* Cd2Zn6S5Te3 (space group P3m1, no. 156), neutral interstitial oxygen atom, 48 atoms/cell: HSE12s theoretical largest E_g near the Fermi energy 1.233 eV, theoretical E_gap (HOMO-LUMO) 1.233 eV
* Ti2HfCN2 (space group P-3m1, no. 164): r²SCAN+SOC density of electronic states g(E) within roughly 0.4 eV on either side of the Fermi level 0.329 states/eV per atom
* manganese(II) fluorosulfate (space group P-3, no. 147): rVV10 (remark: without LO-TO splitting) highest-frequency Γ mode without LO–TO splitting 1154 1/cm
* WMoIrAg (space group Pmm2, no. 25), neutral antisite tungsten on the silver sublattice (next to 4 Ag, 6 Mo and 2 W), 32-atom supercell, elemental reference states: r2SCAN ΔE_f -0.4 eV
* Fe3CoPt4 (space group P4/mmm, no. 123), (110) facet, 5.7 Å thick: HSE06 theoretical band gap 0.0 eV
* MgSc4Al5 (space group P4/mmm), (110) surface, 4.5 Å film: HSE06 work function Φ 3.5 eV
* Ga2SnTe (space group I-42d, no. 122), (110) facet, 13.1 Å thick: r2SCAN conduction band minimum below the vacuum level 4.0 eV
* nickel antimonide sulfide (space group P2_13, no. 198), (001) facet, 11.7 Å thick: r2SCAN mean nearest-neighbor separation 2.380 Å, z_max − z_min of the slab's atomic positions 10.53 Å, shortest interatomic distance 2.277 Å